With r²SCAN, we obtain for Fe7Co9 (Pm-3m) a largest atomic magnetic moment of 3.08 μB, a μ0M of 2.41 T, an abs((N_↑ − N_↓)/(N_↑ + N_↓)) at EF of 58 % and an energy of the lowest non-ferromagnetic order relative to the ferromagnetic state of 73 meV per magnetic atom. Calculations on Rb3TiS3Br (P21) (non-spin-polarized) with r2SCAN+rVV10 yield an atomic volume of 31.2 Å³/atom. Calculations on HfTaN3 (Cmcm) (wavelength: 633, thickness: 10) with r²SCAN yield a R(633 nm) of 33 %, a −ε1/ε2 at 633 nm of 0.00, a lightness L* of 64, a color coordinate a* of 2, a yellowness (b*) of -1 and a C* of 2. With PBE, we obtain for MgTi8H7 (P-3m1) a net magnetization of 0.00 μ_B/atom. Calculations on Li4Cu2PdO5 (Pmmm) with r²SCAN yield an atomic volume of 10.6 Å³/atom. Calculations on CrTi2O6 (P42/mnm) with r2SCAN+U yield a largest atomic magnetic moment of 1.75 μB, a μ0M of 0.26 T and an energy of the lowest non-ferromagnetic order relative to the ferromagnetic state of 2.4 meV per magnetic atom. Calculations on SrCo3O6 (C2/m) with r²SCAN yield an atomic volume of 11.8 Å³/atom. Calculations on KScCl2F2 (P4/mmm) with r²SCAN yield an atomic volume of 22.6 Å³/atom. Calculations on Ni2F5 (P-1) with r2SCAN+U yield a heat of formation of -2.00 eV atom⁻¹. With rev-vdW-DF2, we obtain for K2LiGaAs2 (Ibam) a net magnetization of 0.00 μ_B/atom. With PBE, we obtain for K2Mg2BiSb (P4mm) a density of 3.78 g/cm3, a decomposition energy (negative if stable) of 2 meV per atom and an E_coh per atom of 2.21 eV atom⁻¹. With r²SCAN, we obtain for Cs3LiNi2O4 (I4/mmm) a largest atomic magnetic moment of 1.30 μB, a μ0M of 0.00 T and an energy of the lowest non-ferromagnetic order relative to the ferromagnetic state of -3 meV per magnetic atom.